When silicon incorporated on the hafnium sublattice complexed with the oxygen vacancy in ordered Hf₀.₅Zr₀.₅O₂ in No. 7 (at an O site coordinated by 2 Hf and 1 Zr (mean distance 2.11 Å), magnetic moment 1 μB in charge state -1 and 0 μB in charge state -2) is calculated with HSE06 (remark: it has rearranged away from the named sites; such values missed their lab check), the energy released on relaxing charge state -1 from the equilibrium geometry of charge state -2 to its own is 1.01 eV, the Huang–Rhys factor S for relaxation in charge state -1 from the geometry of charge state -2 is 38, the ħΩ (charge -1, -1/-2 configuration coordinate) is 21 meV, the energy released on relaxing charge state -2 from the equilibrium geometry of charge state -1 to its own is 0.91 eV, the Huang–Rhys factor S for relaxation in charge state -2 from the geometry of charge state -1 is 25 and the ħΩ (charge -2, -1/-2 configuration coordinate) is 29 meV.